DFT results

compound; space group; system; functional; remark; result
4H-SiC; -; complex formed by Si on the C site and Ti substituting for Si, 4H polytype, charge 0, on the C site with 4 Si at 1.89 Å and the Si site with 4 C at 1.88 to 1.89 Å, atom: Si with 3 Si at 2.17 to 2.18 Å and 1 Ti at 2.35 Å, part of the defect; PBEsol ΔSCF on r2SCAN geometries; "such values missed their lab check; the frozen core may make Si's shifts 10 to 20% too large"; Si 2p core-level binding energy shift relative to the average over Si sites in the perfect crystal -2.96 eV
O vacancy near the interface of monoclinic ZrO₂(001) on amorphous SiO₂; -; 5.9 Å from interface 2 on the m-ZrO₂ side, 3-fold Zr-coordinated site; HSE06; "one site in one model; shallow levels aren't counted"; "lowest-energy charge state with the Fermi level at the valence-band maximum of monoclinic ZrO₂ 2 e; stable charge state for a Fermi level at the conduction band bottom of monoclinic ZrO₂ -2 e"
zinc-blende GaP; F-43m; interstitial Hf, in the lowest form on its migration path; GGA-PBEsol; not checked against measurements; "relaxation volume ΔV_rel of the +4 charge state, Fermi energy at the valence band edge 34.5 Å³; defect relaxation volume in charge state +4 at EF = E_CBM 21.0 Å³"
Zr(CH₃)Cl₃ + Al(CH₃)₃ → Zr(CH₃)₂Cl₂ + Al(CH₃)₂Cl (gas-phase ligand exchange); -; -; PW6B95-D3(BJ)//ωB97X-D3(BJ); not checked against measurements; enthalpy of reaction at 298 K 26.7 kJ mol⁻¹
Si₀.₅Ge₀.₅(100)-(2×1):Cl with one Cl per dimer atom; -; "surface Ge atom (bonded to H and 3 Si; 2.0 Å below the adsorbate-free surface's top heavy atom) beside reacted trisilylamine (split into ClH8NSi3 (with Cl from the slab, with no bond to the surface) and H (on Ge)), adsorbed at an areal density of 0.82/nm²"; PBEsol ΔSCF on r2SCAN+rVV10 geometries; "its lab check passed, but had no case like this; one random arrangement of the alloy; a 3p hole stands in for the 3d one; other products may be lower"; "Ge 3d5/2 core ionization energy (relative to the vacuum level of the surface with no adsorbate, calibrated using one experimental peak) 35.06 eV; XPS chemical shift of Ge 3d5/2 from the substrate component 0.10 eV"
amorphous ZrO₂/amorphous Al₂O₃ heterostructure; -; "O atom (bonded to 1 Al at 1.75 Å and 2 Zr at 2.09 to 2.13 Å; 2.3 Å from the defect's centre; 0.4 Å into the amorphous Al2O3 from the interface) at an O vacancy (charge 0; 2.0 Å into the amorphous Al2O3 from the interface) in a stack"; r2SCAN ΔSCF on HSE06 geometries; "atoms' shifts narrowly missed their lab check; one small model of the interface"; O 1s core-level shift relative to the same atom in the defect-free structure 0.19 eV
gas-phase reaction Pd(C5Me5)2 → Pd(C5Me5) + C5Me5; -; -; a collision-limit estimate on ωB97M(2)//PBE0-D3(BJ); "not checked against measurements; far from the other functionals; a ground state's spin is unsure"; "log10(k∞,max/s⁻¹) at 200 °C -11.9; log10(k∞,max/s⁻¹) at 300 °C -6.1; log10(k∞,max/s⁻¹) at 400 °C -2.1"
gas-phase oxidative addition Ir(acac)(cod) + CH₃CH₂I → Ir(C₂H₅)(acac)(cod)I; -; acac: acetylacetonate, cod: 1,5-cyclooctadiene; transition-state theory with Eckart tunneling on ωB97M-V//ωB97X-D3(BJ); "this method missed its lab check on rates; may be far slower at low pressure; backside and radical paths weren't searched"; "log10 of the high-pressure-limit rate constant (cm³ molecule⁻¹ s⁻¹) at 100 °C -34.2; log10 of the high-pressure-limit rate constant (cm³ molecule⁻¹ s⁻¹) at 200 °C -30.3; log10 of the high-pressure-limit rate constant (cm³ molecule⁻¹ s⁻¹) at 300 °C -27.7; log10 of the high-pressure-limit rate constant (cm³ molecule⁻¹ s⁻¹) at 400 °C -25.9"